Calculated properties

When a Mo substitutional on Si (Mo_Si) in 4H-silicon carbide (4H, Si(k) site, neutral charge state, 2 unpaired electrons, defect concentration 1×10²⁰ cm⁻³, directionally averaged) is calculated with PBEsol (partly with r2SCAN force constants) + T-matrix and Boltzmann transport (remark: the same calculation in r2SCAN missed its lab check; leaves out scattering by the defect's spin or reorientation; from a small supercell, whose images affect the defect strongly), the phonon thermal conductivity degradation (T = 300 K) is 63 % and the additional thermal resistivity at 300 K is 4.0 m K/kW.